1. SiH adsorbed on Br-precovered Mo(110) with 6.2 Br atoms per nm², A = 1.12 nm²: rev-vdW-DF2 shortest Si–Mo bond length between adsorbate and surface 2.45 angstrom, Si–H bond distance in the adsorbate 1.50 angstrom